DFT results

Task: estimate the r2SCAN+rVV10 result for BiSb3S6 [P21/m].
Answer: density 5.14 g/cm³, energy above competing phases 2 meV/atom and cohesive energy 3.29 eV/atom

Q: What does DFT-r2SCAN give for monoclinic BaS₄O₁₃ [C2/c, monoclinic]?
A: The density is 2.99 g/cm³, the energy above competing phases is -40 meV/atom and the cohesive energy is 4.43 eV/atom.

Experiment gives Ca3Si2O7 (Ima2) a density of 2.99 g/cm³ (kilchoanite, specific gravity).
Q: What does DFT-r2SCAN give for Ca3Si2O7 [Ima2]?
A: The density is 3.00 g/cm³, the energy above competing phases is 1 meV/atom and the cohesive energy is 6.26 eV/atom.

Q: What does DFT-PBEsol give for monoclinic Pd₁₃Al₂ [C2/m, monoclinic]?
A: The density is 11.06 g/cm³, the energy above competing phases is 10 meV/atom and the states at Fermi level is 1.23 per eV per atom.

Q: What does DFT-r2SCAN give for rhombohedral Mn₁₂Ge₅ [R32, rhombohedral]?
A: The density is 6.78 g/cm³, the energy above competing phases is 27 meV/atom, the cohesive energy is 3.56 eV/atom and the states at Fermi level is 0.62 per eV per atom.

Q: What does DFT-r2SCAN give for orthorhombic Sr₃LaAl₃TaO₁₂ [Amm2, orthorhombic]?
A: The density is 6.19 g/cm³, the energy above competing phases is 55 meV/atom, the cohesive energy is 6.38 eV/atom and the states at Fermi level is 0.26 per eV per atom.

Q: What does DFT-r2SCAN give for Ti4C3 [C2/m]?
A: The density is 4.65 g/cm³, the cohesive energy is 6.88 eV/atom and the states at Fermi level is 0.37 per eV per atom.

Experimentally, YAgTe2 (trigonal, CuScS2 type, P3m1) has a density of 6.6 g/cm³ (X-ray).
Q: What does r2SCAN+rVV10 give for monoclinic YAgTe₂ [C2/m, monoclinic]?
A: The density is 6.18 g/cm³, the energy above competing phases is 10 meV/atom and the cohesive energy is 4.20 eV/atom.

Task: estimate the r2SCANh result for rhombohedral Zn₈Ga₁₅WO₃₂ [R3̄m, rhombohedral].
Answer: density 6.49 g/cm³ and energy above competing phases 37 meV/atom

Q: What does r2SCAN+rVV10 give for rhombohedral MgZn₃Sb₃ [R3̄, rhombohedral]?
A: The density is 5.82 g/cm³, the energy above competing phases is 45 meV/atom, the cohesive energy is 2.29 eV/atom and the states at Fermi level is 0.28 per eV per atom.

Q: What does r2SCAN+rVV10 give for tetragonal MgHgS₂ [P4̄m2, tetragonal]?
A: The density is 5.01 g/cm³, the energy above competing phases is 57 meV/atom and the cohesive energy is 3.09 eV/atom.

Q: What does r2SCAN+rVV10 give for monoclinic AgZnGaS₃ [Cm, monoclinic]?
A: The density is 4.56 g/cm³, the energy above competing phases is 22 meV/atom and the cohesive energy is 3.57 eV/atom.

Task: estimate the DFT-r2SCAN result for cubic CsPaO₃ [Pm3̄m, cubic].
Answer: density 7.87 g/cm³, energy above competing phases 5 meV/atom and cohesive energy 6.41 eV/atom

Q: What does DFT-r2SCAN give for orthorhombic Sc₂Ni₂In [Cmmm, orthorhombic]?
A: The density is 6.16 g/cm³, the energy above competing phases is 6 meV/atom, the cohesive energy is 4.49 eV/atom and the states at Fermi level is 0.58 per eV per atom.

Q: What does DFT-r2SCAN give for hexagonal Sn₆GeO₈ [P6₃mc, hexagonal]?
A: The density is 5.23 g/cm³, the energy above competing phases is 41 meV/atom and the cohesive energy is 4.53 eV/atom.

Task: estimate the DFT-r2SCAN result for Th5As4Te [C2/m].
Answer: density 9.41 g/cm³, energy above competing phases 9 meV/atom, cohesive energy 5.87 eV/atom and states at Fermi level 0.66 per eV per atom